[DFT (r2SCAN)] LaRu3Ge2 in P6/mmm: ρ_calc = 9.27 g/cm3, signed distance to the hull of all other phases (positive above) = 154 meV atom⁻¹, cohesive energy of the solid = 5.56 eV per atom, density of states at the Fermi energy = 0.62 per eV per atom
[DFT (PBEsol)] orthorhombic thallium gold selenide TlAuSe in Cmcm, orthorhombic: E_f = -0.2 eV per atom